Calculated properties

compound	symmetry	theory	hole effective mass mh* harmonically averaged over directions [m_e]
GaAlO3	Cm	SCAN	3.687